Computed values

Task: estimate the HSE result for Fe3OF7 [No. 9].
Answer: calculated band gap 4.01 eV

Q: What does HSE give for SrMgSF2 [No. 99]?
A: The calculated band gap is 4.56 eV.

Task: estimate the r2SCAN+rVV10 result for C6H14ClNO [P21].
Answer: calculated band gap 5.64 eV

Q: What does HSE give for CaGe7N10 [No. 7]?
A: The calculated band gap is 3.66 eV.

Q: What does r²SCAN give for CrNi12Al3 [P4/mmm]?
A: The calculated band gap is 0.00 eV.

Task: estimate the r²SCAN result for CsOsF8 [No. 129].
Answer: calculated band gap 1.42 eV

Q: What does HSE give for Pd13Pt2 [No. 2]?
A: The calculated band gap is 0.00 eV.

Q: What does HSE give for Cs2CaU2O7 [No. 139]?
A: The calculated band gap is 3.75 eV.

Task: estimate the HSE result for CsNa2Cu3As2 [No. 166].
Answer: calculated band gap 1.11 eV

Task: estimate the r²SCAN result for CePaVO6 [P-31c].
Answer: calculated band gap 0.00 eV

Q: What does HSE give for GdPd5As [P4/mmm]?
A: The calculated band gap is 0.00 eV.

Task: estimate the HSE result for yttrium oxytungstate [No. 19].
Answer: calculated band gap 4.82 eV

Q: What does HSE give for C9H8Br2O3 [P21]?
A: The calculated band gap is 3.24 eV.

Task: estimate the HSE result for La2Mo2O7 [Pnnm].
Answer: calculated band gap 1.10 eV

Task: estimate the r²SCAN result for LaYPd4 [No. 216].
Answer: calculated band gap 0.00 eV

Q: What does r²SCAN give for sodium hexafluorogallate [No. 148]?
A: The calculated band gap is 7.12 eV.

Q: What does r2SCAN+rVV10 give for ordered Cs0.2Na0.8Br [No. 12]?
A: The calculated band gap is 4.60 eV.

Task: estimate the HSE result for Fe2ZrO5 [No. 63].
Answer: calculated band gap 3.68 eV

Q: What does HSE give for La2Bi4O9 [No. 165]?
A: The calculated band gap is 3.05 eV.

Task: estimate the HSE result for CsRbNpF6 [No. 163].
Answer: calculated band gap 4.19 eV

Task: estimate the HSE result for PtIn6Ge2O9 [Fm-3m].
Answer: calculated band gap 2.55 eV

Task: estimate the HSE result for NaSrBiCl6 [No. 163].
Answer: calculated band gap 5.13 eV

Task: estimate the HSE result for LaAcO2(O2) [Cm].
Answer: calculated band gap 5.25 eV

Q: What does r²SCAN give for Fe2IrPt6 [No. 69]?
A: The calculated band gap is 0.00 eV.

Task: estimate the r²SCAN result for Mg5Zn3In3 [P1].
Answer: calculated band gap 0.00 eV

Q: What does HSE give for K2PtF8 [C2/m]?
A: The calculated band gap is 1.66 eV.

Q: What does r²SCAN give for Ca2ZrTiN4 [No. 10]?
A: The calculated band gap is 0.47 eV.

Task: estimate the r2SCAN+rVV10 result for plutonium(IV) bromide [No. 12].
Answer: calculated band gap 0.61 eV

Task: estimate the HSE result for Rb2CePd3S6 [No. 69].
Answer: calculated band gap 1.76 eV

Task: estimate the r2SCAN+rVV10 result for La3ZrSb5 [P63/mcm].
Answer: calculated band gap 0.00 eV

Task: estimate the r²SCAN result for La5Pd2Ge5 [No. 12].
Answer: calculated band gap 0.00 eV

Q: What does r²SCAN give for Ce3Ir2B2N3 [No. 139]?
A: The calculated band gap is 0.00 eV.